[r²SCAN] Ni7SiAs2P2 (space group #139): intensity reflection coefficient at 450 nm = 59 %, intensity reflection coefficient at 550 nm = 66 %, intensity reflection coefficient at 633 nm = 66 %, intensity reflection coefficient at 650 nm = 67 %
[r²SCAN] VNi3Al2 (space group #123): intensity reflection coefficient at 450 nm = 49 %, intensity reflection coefficient at 550 nm = 46 %, intensity reflection coefficient at 633 nm = 46 %, intensity reflection coefficient at 650 nm = 47 %
[r²SCAN] ZrTa14Nb (space group #65): intensity reflection coefficient at 450 nm = 41 %, intensity reflection coefficient at 550 nm = 35 %, intensity reflection coefficient at 633 nm = 59 %, intensity reflection coefficient at 650 nm = 65 %
[r²SCAN] ZrAu5 (space group #189): intensity reflection coefficient at 450 nm = 43 %, intensity reflection coefficient at 550 nm = 46 %, intensity reflection coefficient at 633 nm = 47 %, intensity reflection coefficient at 650 nm = 46 %